Simulation summary

Crystal & Symmetry & Case & Method & Remark & Result \\
\hline
NbW$_{2}$Mo$_{3}$ & Cmmm & neutral Mo-on-W antisite (Mo$_{\mathrm{W}}$), 36-atom cell & r²SCAN+rVV10 & - & density of states N(E) averaged over approximately E$_{F}$ ± 0.4 eV 0.450 states/eV per atom \\
2H-NbS2 & P63/mmc & Ir substituting for Nb, 1 in 8 & rev-vdW-DF2 & doubtful: the cells may differ in a second way, such as a distortion that only some of them made, so their differences needn't come from the stated change & density of states N(E) averaged over approximately E$_{F}$ ± 0.4 eV 0.397 states/eV per atom \\
Y$_{6}$As$_{2}$PTe$_{3}$ & P-1 & Se incorporated on the Te sublattice (Se$_{\mathrm{Te}}$) (site 2 of 2), 1 in 9 & SCAN+rVV10 & - & density of states N(E) averaged over approximately E$_{F}$ ± 0.4 eV 0.335 states/eV per atom \\
CuIn$_{2}$AsSe$_{2}$ & I-4m2 & Sb incorporated on the Se sublattice (Sb$_{\mathrm{Se}}$), 1 in 10 & PET-MAD-S 1.6 (machine-learned potential) & - & substitution energy E$_{sub}$ 1.54 eV \\
Zr$_{5}$Pb$_{3}$P & P6$_{3}$/mcm & neutral Pb-site vacancy (V$_{\mathrm{Pb}}$), 36-atom cell & r2SCAN & - & density of states N(E) averaged over approximately E$_{F}$ ± 0.4 eV 0.604 states/eV per atom \\
CaRuPtSi2 & I-4m2 & neutral Ca interstitial, 25-atom cell, from the pure elements & optB86b-vdW & doubtful: it includes the strain energy of another functional's geometry & E$_{form}$ 4.87 eV \\
Cs$_{2}$K$_{2}$OsO$_{4}$ (010) & C2/m & 6.4 Å film & HSE06 & - & electron affinity 0.93 eV \\
LaIrCoO6 & P312 & neutral Ir interstitial, 27-atom cell & PBEsol & - & density of states N(E) averaged over approximately E$_{F}$ ± 0.4 eV 0.498 states/eV per atom; spin polarization around the Fermi energy -24.23 %; net magnetic moment of the simulation cell (spin only) 5.793 μB; largest single-site spin moment (m$_{max}$) 0.605 μB \\